First-principles data

Pb2TiSnO6 (Pmm2, No. 25), same cell size and shape as Ba2TiSnO6 by HSE06 hybrid DFT → mean nearest-neighbour (NN) spacing 2.047 Å, average nearest-neighbor distance at the 12-coordinate Pb site 2.904 Å